Simulation summary

* tetragonal PtAuIn₄ intermetallic (space group P4/mmm): DFT-r2SCAN states at the Fermi level per eV per atom of its element (Pt 5d) 0.19, states at the Fermi level per eV per atom of its element (Au 5d) 0.071, states at the Fermi level per eV per atom of its element (In 5s) 0.076, states at the Fermi level per eV per atom of its element (In 5p) 0.32
* cubic WFe₂ intermetallic (space group Fd-3m): DFT-r2SCAN states at the Fermi level per eV per atom of its element (W 5d) 1.10, states at the Fermi level per eV per atom of its element (Fe 3d) 0.76
* hexagonal Ba₅Ga₃Al₂Sn intermetallic (space group P-6m2): DFT-r2SCAN states at the Fermi level per eV per atom of its element (Ba 5d) 0.49, states at the Fermi level per eV per atom of its element (Ga 4s) 0.011, states at the Fermi level per eV per atom of its element (Ga 4p) 0.24, states at the Fermi level per eV per atom of its element (Al 3p) 0.38, states at the Fermi level per eV per atom of its element (Sn 5s) 0.012, states at the Fermi level per eV per atom of its element (Sn 5p) 0.21
* tetragonal manganese nickel germanide (MnNi₉Ge₂) (space group P4/mmm): DFT-r2SCAN states at the Fermi level per eV per atom of its element (Mn 3d) 0.21, states at the Fermi level per eV per atom of its element (Ni 3d) 0.71, states at the Fermi level per eV per atom of its element (Ge 4s) 0.043, states at the Fermi level per eV per atom of its element (Ge 4p) 0.19
* hexagonal indium titanium nitride (InTi₄N₃) (space group P6₃/mmc): DFT-r2SCAN states at the Fermi level per eV per atom of its element (In 5s) 0.003, states at the Fermi level per eV per atom of its element (In 5p) 0.027, states at the Fermi level per eV per atom of its element (Ti 3d) 0.42, states at the Fermi level per eV per atom of its element (N 2p) 0.020
* tetragonal Pd₂CuAu intermetallic (space group P4/mmm): DFT-r2SCAN states at the Fermi level per eV per atom of its element (Pd 4d) 0.69, states at the Fermi level per eV per atom of its element (Cu 3d) 0.18, states at the Fermi level per eV per atom of its element (Au 5d) 0.24
* tetragonal MgVPd₂ intermetallic (space group P4/mmm): DFT-r2SCAN states at the Fermi level per eV per atom of its element (V 3d) 1.19, states at the Fermi level per eV per atom of its element (Pd 4d) 0.18
* orthorhombic silver gold antimonide (Ag₅Au₆Sb) (space group Immm): DFT-r2SCAN states at the Fermi level per eV per atom of its element (Ag 4d) 0.044, states at the Fermi level per eV per atom of its element (Au 5d) 0.075, states at the Fermi level per eV per atom of its element (Sb 5s) 0.050, states at the Fermi level per eV per atom of its element (Sb 5p) 0.61
* Pt4Sn12Bi (space group Im-3): DFT-r2SCAN states at the Fermi level per eV per atom of its element (Pt 5d) 0.16, states at the Fermi level per eV per atom of its element (Sn 5s) 0.067, states at the Fermi level per eV per atom of its element (Sn 5p) 0.60, states at the Fermi level per eV per atom of its element (Bi 6s) 0.041, states at the Fermi level per eV per atom of its element (Bi 6p) 0.77
* LaPd6Ge4 (space group P-6m2): DFT-r2SCAN states at the Fermi level per eV per atom of its element (La 5d) 0.85, states at the Fermi level per eV per atom of its element (La 4f) 0.060, states at the Fermi level per eV per atom of its element (Pd 4d) 0.33, states at the Fermi level per eV per atom of its element (Ge 4s) 0.055, states at the Fermi level per eV per atom of its element (Ge 4p) 0.47
* monoclinic lithium copper phosphide (Li₃CuP₃) (space group C2/m): DFT-r2SCAN states at the Fermi level per eV per atom of its element (Cu 3d) 0.14, states at the Fermi level per eV per atom of its element (P 3p) 0.32
* monoclinic Bi3 S1 Se3 (space group P2₁/m): r2SCAN+rVV10 states at the Fermi level per eV per atom of its element (Bi 6s) 0.012, states at the Fermi level per eV per atom of its element (Bi 6p) 0.59, states at the Fermi level per eV per atom of its element (Se 4p) 0.13, states at the Fermi level per eV per atom of its element (S 3p) 0.12
* monoclinic strontium zinc tin nitride (Sr₂ZnSnN) (space group P2₁/m): r2SCAN+rVV10 states at the Fermi level per eV per atom of its element (Sr 4d) 0.25, states at the Fermi level per eV per atom of its element (Zn 3d) 0.024, states at the Fermi level per eV per atom of its element (Sn 5s) 0.014, states at the Fermi level per eV per atom of its element (Sn 5p) 1.27, states at the Fermi level per eV per atom of its element (N 2p) 0.16
* orthorhombic gadolinium rhodium silicide (GdRhSi) (space group Pnma): DFT-r2SCAN states at the Fermi level per eV per atom of its element (Gd 5d) 0.52, states at the Fermi level per eV per atom of its element (Gd 4f) 0.028, states at the Fermi level per eV per atom of its element (Rh 4d) 0.37, states at the Fermi level per eV per atom of its element (Si 3p) 0.32
* Mn2Ni2IrPtAl2 (space group P-4m2): DFT-r2SCAN states at the Fermi level per eV per atom of its element (Mn 3d) 0.21, states at the Fermi level per eV per atom of its element (Ni 3d) 0.74, states at the Fermi level per eV per atom of its element (Ir 5d) 0.29, states at the Fermi level per eV per atom of its element (Pt 5d) 0.34, states at the Fermi level per eV per atom of its element (Al 3p) 0.26
* monoclinic B1 La2 Ru2 Si2 (space group C2/m): DFT-r2SCAN states at the Fermi level per eV per atom of its element (La 5d) 0.67, states at the Fermi level per eV per atom of its element (La 4f) 0.052, states at the Fermi level per eV per atom of its element (Ru 4d) 0.41, states at the Fermi level per eV per atom of its element (Si 3p) 0.16, states at the Fermi level per eV per atom of its element (B 2p) 0.18
* Lu2Ni3B6 (space group Cmmm): DFT-r2SCAN states at the Fermi level per eV per atom of its element (Lu 5d) 0.43, states at the Fermi level per eV per atom of its element (Lu 4f) 0.005, states at the Fermi level per eV per atom of its element (Ni 3d) 0.56, states at the Fermi level per eV per atom of its element (B 2p) 0.17
* trigonal zinc cobalt iridium oxide (ZnCoIrO₆) (space group P-31c): r2SCAN+U states at the Fermi level per eV per atom of its element (Zn 3d) 0.051, states at the Fermi level per eV per atom of its element (Co 3d) 0.36, states at the Fermi level per eV per atom of its element (Ir 5d) 1.02, states at the Fermi level per eV per atom of its element (O 2p) 0.34
* Fe2CoP (space group I-4): DFT-r2SCAN states at the Fermi level per eV per atom of its element (Fe 3d) 0.67, states at the Fermi level per eV per atom of its element (Co 3d) 0.82, states at the Fermi level per eV per atom of its element (P 3p) 0.18
* tetragonal lanthanum palladium aluminum silicide (LaPd₂Al₄Si) (space group P4/nmm): DFT-r2SCAN states at the Fermi level per eV per atom of its element (La 5d) 0.67, states at the Fermi level per eV per atom of its element (La 4f) 0.096, states at the Fermi level per eV per atom of its element (Pd 4d) 0.14, states at the Fermi level per eV per atom of its element (Al 3p) 0.34, states at the Fermi level per eV per atom of its element (Si 3p) 0.26
* monoclinic Ba₃ZnSn₃ intermetallic (space group C2/m): DFT-r2SCAN states at the Fermi level per eV per atom of its element (Ba 5d) 0.14, states at the Fermi level per eV per atom of its element (Zn 3d) 0.002, states at the Fermi level per eV per atom of its element (Sn 5s) 0.014, states at the Fermi level per eV per atom of its element (Sn 5p) 0.091
* trigonal CaScPd₂Ga₂ intermetallic (space group P-3m1): DFT-r2SCAN states at the Fermi level per eV per atom of its element (Ca 3d) 0.31, states at the Fermi level per eV per atom of its element (Sc 3d) 0.80, states at the Fermi level per eV per atom of its element (Pd 4d) 0.22, states at the Fermi level per eV per atom of its element (Ga 4s) 0.031, states at the Fermi level per eV per atom of its element (Ga 4p) 0.86
* cubic lanthanum nickel phosphide (La₆Ni₆P₁₇) (space group I-43m): DFT-r2SCAN states at the Fermi level per eV per atom of its element (La 5d) 0.29, states at the Fermi level per eV per atom of its element (La 4f) 0.030, states at the Fermi level per eV per atom of its element (Ni 3d) 0.32, states at the Fermi level per eV per atom of its element (P 3p) 0.096
* HfTi5C6 (space group C2/m): DFT-r2SCAN states at the Fermi level per eV per atom of its element (Hf 5d) 0.079, states at the Fermi level per eV per atom of its element (Ti 3d) 0.12, states at the Fermi level per eV per atom of its element (C 2p) 0.13
* orthorhombic Sr₂Mg₅Al₅ intermetallic (space group Pmmm): DFT-r2SCAN states at the Fermi level per eV per atom of its element (Sr 4d) 0.43, states at the Fermi level per eV per atom of its element (Al 3p) 0.40
* trigonal Pd1 S1 Se1 (space group P3m1): r2SCAN+rVV10 states at the Fermi level per eV per atom of its element (Pd 4d) 0.30, states at the Fermi level per eV per atom of its element (Se 4p) 0.37, states at the Fermi level per eV per atom of its element (S 3p) 0.29
* orthorhombic TiNi₂Cu intermetallic (space group Pmmn): DFT-r2SCAN states at the Fermi level per eV per atom of its element (Ti 3d) 0.75, states at the Fermi level per eV per atom of its element (Ni 3d) 0.36, states at the Fermi level per eV per atom of its element (Cu 3d) 0.13
* monoclinic lanthanum cobalt nitride (La₈Co₂N) (space group C2/m): DFT-r2SCAN states at the Fermi level per eV per atom of its element (La 5d) 0.80, states at the Fermi level per eV per atom of its element (La 4f) 0.085, states at the Fermi level per eV per atom of its element (Co 3d) 0.50, states at the Fermi level per eV per atom of its element (N 2p) 0.10
* tetragonal Y₅Cu₂Bi intermetallic (space group I4/mcm): DFT-r2SCAN states at the Fermi level per eV per atom of its element (Y 4d) 1.12, states at the Fermi level per eV per atom of its element (Cu 3d) 0.10, states at the Fermi level per eV per atom of its element (Bi 6s) 0.014, states at the Fermi level per eV per atom of its element (Bi 6p) 0.17
* hexagonal CaNi₃Al₂ intermetallic (space group P6/mmm): DFT-r2SCAN states at the Fermi level per eV per atom of its element (Ca 3d) 0.15, states at the Fermi level per eV per atom of its element (Ni 3d) 0.25, states at the Fermi level per eV per atom of its element (Al 3p) 0.27
* orthorhombic Se5 Sn1 Sr2 Te1 (space group Cmc2₁): r2SCAN+rVV10 states at the Fermi level per eV per atom of its element (Sr 4d) 0.024, states at the Fermi level per eV per atom of its element (Sn 5s) 0.13, states at the Fermi level per eV per atom of its element (Sn 5p) 0.11, states at the Fermi level per eV per atom of its element (Te 5s) 0.010, states at the Fermi level per eV per atom of its element (Te 5p) 0.22, states at the Fermi level per eV per atom of its element (Se 4p) 0.084
* orthorhombic Ti₃Zn₅ intermetallic (space group Cmmm): DFT-r2SCAN states at the Fermi level per eV per atom of its element (Ti 3d) 1.10, states at the Fermi level per eV per atom of its element (Zn 3d) 0.015